DFT results

| Crystal | System | Functional | Remark | Segregation energy from the fifth atomic layer to an adatom's place (negative if favourable) [eV] | Segregation energy from the fifth atomic layer to the top atomic layer (a site that bears an adatom) (negative if favourable) [eV] | Segregation energy from the fifth atomic layer to the top atomic layer (a threefold site) (negative if favourable) [eV] | Segregation energy from the fifth atomic layer to the third atomic layer (negative if favourable) [eV] |
|---|---|---|---|---|---|---|---|
| bare AlN(0001)-2×2 surface with Al adatoms | neutral B atom on Al's site, 1.00 nm² supercell | HSE06-D3(BJ)//r2SCAN+rVV10 | r2SCAN+rVV10 missed its lab check | -1.69 | -0.54 | -0.83 | -0.15 |